Computed values

| Formula | Space group | System | Theory | Remark | Substitution energy [eV] |
|---|---|---|---|---|---|
| Al2C3Zr5 | C2/m | nitrogen on the carbon site (site 1 of 2), 1 out of 9 | PET-OMat-S (machine-learned potential) | - | -1.86 |
| zinc-blende beryllium selenide | F-43m | arsenic on the selenium site, 1 out of 27 | SevenNet-l3i5 (machine-learned potential) | - | 1.56 |
| Al2Ga3InP6 | Pmm2 | zinc on the aluminum site, 1 out of 4 | r²SCAN+D3(BJ) | doubtful: it includes the strain energy of another functional's geometry | 1.55 |
| AuPtSn4 | R-3m | bismuth on the tin site (10-fold site), 1 out of 16 | PET-MAD-S 1.6 (machine-learned potential) | - | 0.37 |
| KBr (potassium bromide) | R-3m | tellurium on the bromine site, -2.4% (111) epitaxial strain, dopant fraction 1/16 | PBE | - | 3.31 |
| tetragonal diplatinum silicide | - | iridium on the platinum site, 1 out of 16 | PBEsol | - | 0.14 |
| Bi2BrO4Y | P4/mmm | selenium on the bromine site, 1 out of 4 | PBE | doubtful: it includes the strain energy of another functional's geometry | 2.30 |
| NbWMo2Se8 | P-6m2 | As substituting for Se (site 4 of 4), 1 in 24 | rev-vdW-DF2 | - | 1.48 |
| Mg4SeTe3 | P-4m2 | phosphorus on the selenium site, 1 out of 4 | PBEsol | - | 2.70 |
| AlAs2Ga | P2/m | germanium on the arsenic site (next to 1 Al, 1 As and 2 Ga), 1 out of 16 | PET-OMat-S (machine-learned potential) | - | 0.65 |
| GaIn2Sb3 | P3m1 | tin on the gallium site, 1 out of 4 | PBEsol | - | 0.54 |
| alpha-quartz SiO2 | P3121 | Ga substituting for Si, 1 in 9 | MACE-MPA-0 (machine-learned potential) | - | 4.85 |
| TiNbRu4Al2 | R-3m | Mo substituting for Nb, 1 in 4 | PW91 | doubtful: it includes the strain energy of another functional's geometry | 0.73 |
| MoNbS4 | Cm | bismuth on the sulfur site (site 1 of 4), 1 out of 24 | vdW-DF-cx | doubtful: it includes the strain energy of another functional's geometry | 2.14 |
| Ti2CN | R-3m | O substituting for C, 1 in 7 | vdW-DF-cx | doubtful: it includes the strain energy of another functional's geometry | -4.04 |
| Sn2SSeTe2 | P3m1 | I substituting for Te (site 2 of 2), 1 in 8 | LDA | doubtful: it includes the strain energy of another functional's geometry | -1.07 |
| PtSeTe | P3m1 | bismuth on the selenium site, 1 out of 9 | PET-MAD-S 1.6 (machine-learned potential) | - | 0.13 |
| Si5Sn | P3m1 | bismuth on the tin site, 1 out of 4 | WC | doubtful: it includes the strain energy of another functional's geometry | 0.96 |
| NbP2Ta | Imm2 | tungsten on the tantalum site, 1 out of 9 | MACE-MPA-0 (machine-learned potential) | - | 0.94 |
| B20 PtAl | P213 | Sn substituting for Al, 1 in 16 | PBE | - | 1.71 |
| Ta2O5 | Cmmm | P substituting for O (site 1 of 3), 1 in 20 | PBEsol | - | 7.26 |
| NbSnS2 | P63/mmc | Ga substituting for Sn, 1 in 8 | revTPSS | doubtful: it includes the strain energy of another functional's geometry | 0.36 |
| marcasite-type RuP2 | Pnnm | Rh substituting for Ru, 1 in 8 | PBEsol | doubtful: it includes the strain energy of another functional's geometry | 0.15 |
| CaMo2O8Pb | I-4 | tantalum on the molybdenum site (site 1 of 2), 1 out of 4 | r²SCAN+rVV10 | - | -0.93 |